Simulation summary

* Rb₂LiBiCl₆ (P4/mmm): r2SCAN meta-GGA (remark: doubtful: it includes the strain energy of another functional's geometry) ΔE_f -1.7 eV atom⁻¹